First-principles data

melt-quenched amorphous Te54Sn24Ga22 | r2SCAN+rVV10 (remark: a learned potential made the glass; this method failed its lab check; its conductivities tend to be low) | κAF(600 K) 0.162 W m-1 K-1
melt-quenched amorphous Ta2O5–HfO2–TiO2 (58.7 mol% Ta2O5, 31.7 mol% HfO2, 9.5 mol% TiO2) | r2SCAN+rVV10 (remark: a learned potential made the glass) | volumetric mass density 7.513 g/cm³ | Young modulus 98.662 GPa | average number of nearest neighbors per cation 5.732 | mean bond length 1.984 Å | formation energy relative to the pure elements -3.163 eV atom⁻¹
melt-quenched amorphous Al50N50, nitrogen-site vacancy | DFT-HSE06 (remark: this method missed its lab check in oxides; a learned potential made the glass; often inside a band) | standard deviation of the site distribution of vertical levels for the +2 to +3 transition, referenced to the valence band top 0.47 eV | standard deviation of the site distribution of vertical levels for the +1 to +2 transition, referenced to the valence band top 0.50 eV
melt-quenched amorphous C55H7N11Si27 (density 2.098 g/cm³) | r2SCAN+rVV10 (remark: a learned potential made the glass) | Young modulus 139.030 GPa | mean coordination number ⟨r⟩ 3.313 | mean bond length 1.724 Å | formation energy relative to the pure elements 0.238 eV atom⁻¹ | hydrostatic pressure P -1.257 GPa
melt-quenched amorphous O66.67Te33.33, holes trapped by the film itself, mean over sites | DFT-HSE06 (remark: this method missed its lab check; a learned potential made the glass; often inside a band) | vertical trap level above the valence band edge for q = +1 → +2 -0.16 eV | vertical (Franck–Condon) +1 → +2 transition level below the CBM 4.08 eV
amorphous Si51Y42Sc7 oxynitride with 27% N | DFT-HSE06 (remark: a learned potential made the glass) | calculated band gap (tail states included) 4.536 eV
melt-quenched amorphous Te41Se28Ge25Si6 | r2SCAN with HSE06's shift (remark: a learned potential made the glass) | RI at 1550 nm 3.348
melt-quenched amorphous ZrO2-doped HfO2 (12 mol% ZrO2) | DFT-r2SCAN (remark: a learned potential made the glass) | dielectric constant κ (static) 20.335
melt-quenched amorphous Si0.66Zr0.19La0.15O1.15N0.52 | r2SCAN+rVV10 (remark: a learned potential made the glass) | density d 3.92 g/cm³
melt-quenched amorphous Hf16.67O66.67Si16.67, interstitial boron | DFT-HSE06 (remark: this method failed its lab check; a learned potential made the glass) | σ[ε(+3/+2)] over sites, level referenced to the VBM 0.34 eV | σ[ε(+2/+1)] over sites, level referenced to the VBM 0.61 eV | σ[ε(+3/+1)] over sites, level referenced to the VBM 0.31 eV
amorphous Si89C6N5 at 2.272 g/cm³ | r2SCAN+rVV10 (remark: a learned potential made the glass) | system pressure -3.2 GPa
melt-quenched amorphous C14H13Si73 (density 2.281 g/cm³) | r2SCAN+rVV10 (remark: a learned potential made the glass) | Cahill-Watson-Pohl minimum thermal conductivity at T = 300 K 1.2 W m-1 K-1 | Cahill-Pohl lower limit to the thermal conductivity at high T 1.5 W m-1 K-1 | longitudinal sound speed cL 7.75 km s⁻¹ | shear wave velocity 4.62 km s⁻¹
amorphous Ge24Se54Te22 | r2SCAN+rVV10 (remark: a learned potential made the glass) | density d 4.53 g/cm³
melt-quenched amorphous La2O3-Al2O3 (molar ratio 88:12) | r2SCAN+rVV10 (remark: a learned potential made the glass) | Cahill-Watson-Pohl minimum thermal conductivity at T = 300 K 0.73 W m-1 K-1 | Cahill-Pohl lower limit to the thermal conductivity at high T 0.79 W m-1 K-1 | longitudinal sound speed cL 4.57 km s⁻¹ | shear wave velocity 2.30 km s⁻¹
amorphous In85Ge15 oxide | r2SCAN+rVV10 (remark: a learned potential made the glass; this method failed its lab check; its conductivities tend to be low) | kAF (T = 300 K) 0.740 W m-1 K-1 | thermal diffusivity κ/(ρc) at 300 K 0.302 mm²/s
melt-quenched amorphous ZnO-SnO2 (33 mol% SnO2, balance ZnO) | r2SCAN+rVV10 (remark: a learned potential made the glass) | electronic dielectric constant 4.30 | static dielectric constant κ 14.7
melt-quenched amorphous Te33S26Se26As15 | r2SCAN+rVV10 (remark: a learned potential made the glass; this method failed its lab check; its conductivities tend to be low) | κAF(100 K) 0.129 W m-1 K-1 | κAF(150 K) 0.134 W m-1 K-1 | κAF(200 K) 0.136 W m-1 K-1 | κAF(250 K) 0.137 W m-1 K-1 | κAF(400 K) 0.139 W m-1 K-1 | κAF(500 K) 0.139 W m-1 K-1
melt-quenched amorphous Ta2O5-La2O3 (molar ratio 76:24) | r2SCAN+rVV10 (remark: a learned potential made the glass) | electronic dielectric constant 4.26 | static dielectric constant κ 22.5
melt-quenched amorphous Ga40O60, sulfur atom occupying a gallium site, mean over sites | DFT-HSE06 (remark: this method missed its lab check; a learned potential made the glass) | vertical trap level above the valence band edge for q = +2 → +1 3.30 eV | vertical (Franck–Condon) +2 → +1 transition level below the CBM 0.45 eV | vertical trap level above the valence band edge for q = 0 → +1 1.14 eV | vertical (Franck–Condon) 0 → +1 transition level below the CBM 2.61 eV
melt-quenched amorphous Si0.67La0.33O1.33N0.33 | DFT-r2SCAN (remark: a learned potential made the glass) | energy of formation (E_form) -2.790 eV atom⁻¹
a-Fe79P21 | DFT-r2SCAN (remark: a learned potential made the glass) | density d 7.11 g/cm³
melt-quenched amorphous Si0.91Mg0.09O0.59N0.88 | r2SCAN+rVV10 (remark: a learned potential made the glass) | cv (harmonic, 100 K) 0.196 J g⁻¹ K⁻¹ | cv (harmonic, 150 K) 0.351 J g⁻¹ K⁻¹ | cv (harmonic, 200 K) 0.492 J g⁻¹ K⁻¹ | cv (harmonic, 250 K) 0.613 J g⁻¹ K⁻¹ | cv (harmonic, 300 K) 0.715 J g⁻¹ K⁻¹ | cv (harmonic, 400 K) 0.868 J g⁻¹ K⁻¹
melt-quenched amorphous SiO2–B2O3–GeO2 (80.9 mol% SiO2, 9.3 mol% B2O3, 9.8 mol% GeO2) | r2SCAN+rVV10 (remark: a learned potential made the glass) | volumetric mass density 2.287 g/cm³ | Young modulus 57.127 GPa | average number of nearest neighbors per cation 3.822 | mean bond length 1.597 Å | formation energy relative to the pure elements -2.791 eV atom⁻¹
a-Zr29La28Mg28W15 | DFT-r2SCAN (remark: a learned potential made the glass) | volumetric mass density 6.333 g/cm³ | mean coordination number ⟨r⟩ 12.157 | mean bond length 3.326 Å | formation energy relative to the pure elements 0.193 eV atom⁻¹